{"compound": "YAlO3", "space_group": "R-3c", "system": "(11-20) face, 7.9 Å film", "method": "DFT (PBEsol)", "surface energy γ [J/m2]": 1.43}
{"compound": "B11 TiAg", "space_group": "P4/nmm", "system": "(1 0 0) face, 10.2 Å film", "method": "DFT (PBE)", "surface energy γ [J/m2]": 1.59}
{"compound": "MoSi2-type Ti2Pd", "system": "(1 0 0) face, 4.6 Å film", "method": "PET-OMat-S (machine-learned potential)", "surface energy γ [J/m2]": 2.02}
{"compound": "K4ZnP2", "space_group": "R-3m", "system": "(11-20) face, 11.3 Å film", "method": "DFT (PBE)", "surface energy γ [J/m2]": 0.29}
{"compound": "tetragonal AgInSe2", "system": "(1 1 0) face, 12.9 Å film", "method": "PET-MAD-S 1.6 (machine-learned potential)", "surface energy γ [J/m2]": 0.33}
{"compound": "orthorhombic PdGe", "system": "(0 1 0) face, 3.5 Å film", "method": "PET-MAD-S 1.6 (machine-learned potential)", "surface energy γ [J/m2]": 0.92}
{"compound": "TaW2Mo", "space_group": "Cmm2", "system": "(0 1 0) face, 6.8 Å film", "method": "PET-OMAD-S (machine-learned potential)", "surface energy γ [J/m2]": 3.19}
{"compound": "MgTa2O6", "space_group": "P42/mnm", "system": "(0 0 1) face, 4.6 Å film", "method": "PET-OMAD-S (machine-learned potential)", "surface energy γ [J/m2]": 2.83}
{"compound": "wurtzite AlP", "space_group": "P63mc", "system": "(10-10) face, 16.7 Å film", "method": "DFT (PBEsol)", "surface energy γ [J/m2]": 0.87}
{"compound": "In3NPAs", "space_group": "P3m1", "system": "(11-20) surface, 8.0 Å film", "method": "DFT (PBEsol)", "surface energy γ [J/m2]": 0.43}
{"compound": "LiCu2P2", "space_group": "I4/mmm", "system": "(1 0 0) face, 5.8 Å film", "method": "SevenNet-l3i5 (machine-learned potential)", "surface energy γ [J/m2]": 0.62}
{"compound": "RuCuAl", "space_group": "F-43m", "system": "(110) surface, 9.9 Å film", "method": "r2SCAN meta-GGA", "surface energy γ [J/m2]": 0.15}
{"compound": "In3PAs2", "space_group": "P3m1", "system": "(11-20) face, 8.5 Å film", "method": "DFT (PBEsol)", "surface energy γ [J/m2]": 0.56}
{"compound": "TiCo2Al", "space_group": "P4/mmm", "system": "(110) surface, 6.2 Å film", "method": "MACE-MPA-0 (machine-learned potential)", "surface energy γ [J/m2]": 1.89}
{"compound": "PdNi", "space_group": "Pmmn", "system": "(0 0 1) face, 5.4 Å film", "method": "DFT (PBE)", "surface energy γ [J/m2]": 1.58}
{"compound": "half-Heusler ZrPdSn", "system": "(1 1 0) face, 8.9 Å film", "method": "DFT (PBEsol)", "surface energy γ [J/m2]": 1.89}